Simulation summary

formula	method	interfacial energy per unit area (γ_int) [J m-2]
CaSi on Si(110), with segregated Li	r²SCAN	0.39
TiRh3/Ga2AsP(001)	r²SCAN	0.23
GdSi2/Si(100), with interfacial P	r²SCAN	0.53
PtSn2 on InP(110)	r²SCAN	0.77
CaMg2 on GaN(10-10)	r²SCAN	-0.16
YIn3 on GaN(10-10)	r²SCAN	0.64
V3Si/Si(110), with interfacial N	r²SCAN	0.56
PtZn/6H-SiC(0001)	r²SCAN	1.28
ScSn2/GaP(110)	r²SCAN	0.40
YPd3/AlGaN2(0001)	r²SCAN	1.44
ErH2/β-Ga2O3(100)	r²SCAN	-3.11
HfSi/Ga2AsSb(110)	r²SCAN	1.14
Zr2Si/Si(110), with interfacial Ir	r²SCAN	0.16
Sc5Si3 on Si(001)	r²SCAN	0.86
Ni3Sn4 on GaSb(110)	r²SCAN	0.73
ScGa2 on InP(110)	r²SCAN	0.40
Cu2As on diamond(111)	r²SCAN	3.21
Ir2Si/Si(111), with interfacial Se	r²SCAN	-0.08
WIr3 on β-Ga2O3(100)	r²SCAN	2.74
Zr2Ni/InP(100)	r²SCAN	-0.78
Ir/AlSb(001)	r²SCAN	-0.35
YH2/InP(100)	r²SCAN	-0.86
ScAs/AlGaAs2(110)	r²SCAN	0.73
MgGa2/ZnO(000-1)	r²SCAN	-2.53
ZrAl3/6H-SiC(0001)	r²SCAN	1.95
Zr2Cu/InP(100)	r²SCAN	-1.43
YGe/AlGaSb2(110)	r²SCAN	0.35
Os/ZnO(000-1)	r²SCAN	3.05
TaC on AlN(10-10)	r²SCAN	2.58
Ti5Ge3/Si(100)	r²SCAN	0.59
CoSi2/Cd2SeTe(001)	r²SCAN	1.29
CaSi2/AlGaN2(000-1)	r²SCAN	0.11